Calculated properties

With rVV10, we obtain for H2Ba2SOI2 in Cm an atomic volume of 26.7 Å3/atom.